{"formula": "SrScPt", "sg": "P4/nmm", "case": "(001) surface", "xc": "r2SCAN+rVV10", "work function Φ [eV]": 2.35}
{"formula": "Ni-Zn compound NiZn3", "sg": "#139", "xc": "r²SCAN", "V/N [Å³ per atom]": 12.6}
{"formula": "Mg8Sc15SbO32", "sg": "#166", "xc": "r2SCAN0", "net magnetization [μB per atom]": 0.00}
{"formula": "Hf2Cr2C3 (hafnium chromium carbide)", "sg": "#12", "case": "(31-1) surface", "xc": "the study of adsorption in HSE06 (starting from r2SCAN's structures)", "E_ads(O) from HSE06 [eV]": -2.364}